Computed values

At the r2SCAN level, Bi2Ru2O7 (bismuth ruthenate) [Fd-3m] (biaxial ε_∥ = -0.5%, (110) plane) shows a calculated band gap of 0.00 eV.